Crystal & System & Method & Remark & Result \\
\hline
pair of neutral Sb and Os atoms in vacuum & lowest electronic state found, relative to the separate atoms & scalar-relativistic LDA & not checked against measurements & interaction energy (0.9 Å apart) 473.2 eV; interaction energy (1 Å apart) 298.6 eV \\
interstitial O in a stack of monoclinic HfO$_2$(001) sandwiched between TaC(001) electrodes & 3.9 Å inside the electrode from interface 2, 7.5×10¹³ per cm² & DFT (PBEsol) & one site in one model; not checked against measurements & formation energy at the electrode's Fermi level (against O2 molecules) 1.07 eV \\
a-InGaZnO (In:Ga:Zn = 2:2:1) & Ga atom (bonded to 4 O; 3.47 Å from the defect) at interstitial H (charge -1; as a hydroxyl; nearest metals Zn at 2.4 Å, In at 2.7 Å, In at 2.8 Å, Ga at 2.9 Å and In at 3.1 Å) & DFT (r2SCAN) & not checked against measurements; a learned potential made the glass; metals trap two of the electrons, and in HSE06 such forms are almost never as stable as charge +1; without the cell's charged background, about 0.2 eV higher per unit of positive charge; with the core hole its sign may differ & initial-state Ga 1s binding-energy shift (relative to its element's mean in the defect-free film) -0.25 eV; initial-state Ga 1s binding-energy shift (relative to the same atom without the defect) -0.04 eV \\
Si(111):Cl with one Cl per top Si & etch step (*Si)3SiCl + Cl2(g) → (*Si)2SiCl2 + *SiCl (Cl2 breaking the Si-Si back bond), 1.15 nm² cell & ωB97M-V//r2SCAN+rVV10 & not checked against measurements & adsorption energy before reaction (negative if bound) -0.18 eV \\
Ru(Me-amd)(CO) adsorbed on Ru(0001) & Me-amd: N,N'-dimethylacetamidinate & r2SCAN+rVV10//rev-vdW-DF2 & the same calculation in rev-vdW-DF2 missed its lab check & formation energy (against Ru(s), CH4(g), NH3(g), H2O(g) and H2(g)) 5.08 eV \\
a-InGaZnO (In:Ga:Zn = 2:3:1) & O vacancy holding two H (charge +1; as H2; the missing O was bonded to 1 In, 2 Ga and 1 Zn; nearest metals Ga at 2.1 Å, Ga at 2.3 Å, In at 2.4 Å, Zn at 2.8 Å and Ga at 3.4 Å) & HSE06 on r2SCAN geometries & not checked against measurements; a learned potential made the glass; this form is never the stable one in HSE06 & standard deviation of the whole ESR pattern from In, Ga and H hyperfine splittings 112.9 mT; standard deviation of the whole ESR pattern from In, Ga and H hyperfine splittings (without the nucleus that adds most) 54.3 mT; participation ratio of the spin (as a share of a cell of about 170 atoms) 0.030 \\
(101) surface of α-cristobalite SiO$_2$ with a single-silanol density of 4.9 nm⁻² & N atom (in a molecule with no bond to the surface; bonded to 2 C and Si; accepting an H bond from O) of intact adsorbed SiMe3(NMe2), coverage 0.61 per nm² & r2SCAN ΔSCF on r2SCAN+rVV10 geometries & not checked against measurements & core-level N 1s binding-energy shift (relative to N bonded to 2 C and Si in gaseous SiMe3(NMe2)) 0.63 eV; initial-state part of the N 1s shift (relative to N bonded to 2 C and Si in gaseous SiMe3(NMe2)) 1.37 eV; final-state (screening) part of the N 1s shift (relative to N bonded to 2 C and Si in gaseous SiMe3(NMe2)) -0.74 eV \\
reaction MoH* → Mo* + H* on Mo/N-terminated β-Mo2N(001) & - & optB88-vdW//rev-vdW-DF2 & the same calculation in rev-vdW-DF2 missed its lab check & activation barrier from the adsorbed reactant 0.37 eV \\